formula	symmetry	functional	result
Co₆TiGe₆	#191	r²SCAN	calculated density 8.50 g/cm3; energy relative to competing phases 76 meV per atom; atomisation energy per atom 4.48 eV per atom; Fermi-level density of states 0.43 per eV per atom
ReLaRa₂O₆	#225	HSE	calculated lowest direct bandgap 0.84 eV; calculated density 8.91 g/cm3; energy relative to competing phases -14 meV per atom
BaBeO₄H₄	#88	r2SCAN+rVV10	ΔH_f -1.9 eV per atom
Ba2Bi2Te	Fmmm	GGA-PBE	net spin moment 0.0 Bohr magnetons per atom